HSE06 hybrid DFT run on famatinite Cu3SbS4 (I-42m) (remark: doubtful) finished: computed smallest direct gap = 0.476 eV; vs measured: band gap 0.74 eV (famatinite, 298 K)
r2SCAN meta-GGA run on Au2GaGe2 (Cmc21) (remark: without LO-TO splitting) finished: highest zone-center phonon frequency = 214 cm-1
r2SCAN meta-GGA run on MgLa3O (Pm-3m), +2% uniaxial strain along [001] finished: density = 5.589 g/cm³, mean distance to the nearest neighbour = 2.773 Å, shortest distance from Mg to its first shell of neighbours = 3.605 Å, longest distance from Mg to its first shell of neighbours = 3.650 Å, mean transverse strain = -0.489 %
HSE06 hybrid DFT run on Pd-Ni compound Pd5Ni7 (Cmmm) (remark: doubtful: the cell isn't fully relaxed) finished: volume = 13 Å³/atom
DFT (PBEsol) run on ordered CaAl0.5Ga0.5N (P4mm) (remark: doubtful: the k-mesh, or the interpolation on it, may be too coarse) finished: density of states within about 0.2 eV of the Fermi level = 0.148 states/eV per atom
r2SCAN meta-GGA run on RuIr4Si5 (Cmmm) (remark: doubtful: it includes the strain energy of another functional's geometry) finished: formation energy = -0.4 eV/atom
optB88-vdW run on Ti-W-Mo-Al compound TiW2Mo4Al (R3m), R3m order with 50% unlike pairs finished: density of states within about 0.4 eV of the Fermi level = 0.878 states/eV per atom
HSE06+D3(BJ) run on C16H6Cl2N4 (P2_1/c), at 6 GPa finished: mean electron effective mass = 1.51 m_e